HfMoAl [Imma, #74]
functional: r2SCAN
density of states at the Fermi energy including spin-orbit interaction: 0.70 per eV per atom

Mg₁₁Ni₄Sn₉ [Cmmm, #65]
functional: r2SCAN
density of states at the Fermi energy including spin-orbit interaction: 0.38 per eV per atom

CoRhIr₂ [I4/mmm, #139]
functional: r2SCAN
density of states at the Fermi energy including spin-orbit interaction: 0.71 per eV per atom
E_coh (SOC): 5.67 eV/atom

CuZrSnS₄ [Imma, #74]
functional: r2SCAN
density of states at the Fermi energy including spin-orbit interaction: 0.30 per eV per atom

Y₃Au₂Al [P4/mmm, #123]
functional: r2SCAN
density of states at the Fermi energy including spin-orbit interaction: 0.49 per eV per atom

ScHf2Ir9 [P4/mmm]
functional: r2SCAN
density of states at the Fermi energy including spin-orbit interaction: 0.85 per eV per atom
E_coh (SOC): 6.90 eV/atom

Hf₃VMn₈ [P3m1, #156]
functional: r2SCAN
density of states at the Fermi energy including spin-orbit interaction: 0.48 per eV per atom
E_coh (SOC): 4.18 eV/atom

Ca₃Au₈Ga₃ [C2/m, #12]
functional: r2SCAN
density of states at the Fermi energy including spin-orbit interaction: 0.32 per eV per atom

La₃RhIr₂Sn₃ [P6̄2m, #189]
functional: r2SCAN
density of states at the Fermi energy including spin-orbit interaction: 0.68 per eV per atom

FePt₃Zn₂ [P4/mmm, #123]
functional: r2SCAN
density of states at the Fermi energy including spin-orbit interaction: 0.44 per eV per atom
E_coh (SOC): 4.28 eV/atom

CoSnSb [Pmn2₁, #31]
functional: r2SCAN
density of states at the Fermi energy including spin-orbit interaction: 0.45 per eV per atom

Cu7Au [Fm-3m]
functional: r2SCAN
density of states at the Fermi energy including spin-orbit interaction: 0.28 per eV per atom

Ca2Pd5Au5 [Pmmm]
functional: r2SCAN
density of states at the Fermi energy including spin-orbit interaction: 0.36 per eV per atom

Y₂BiTeO₈ [Cmmm, #65]
functional: r2SCAN
density of states at the Fermi energy including spin-orbit interaction: 0.14 per eV per atom

PtCu₂Zn₄ [I4/mmm, #139]
functional: r2SCAN
density of states at the Fermi energy including spin-orbit interaction: 0.25 per eV per atom
E_coh (SOC): 2.91 eV/atom

Ta₆NbMo₅ [Cmmm, #65]
functional: r2SCAN
density of states at the Fermi energy including spin-orbit interaction: 0.83 per eV per atom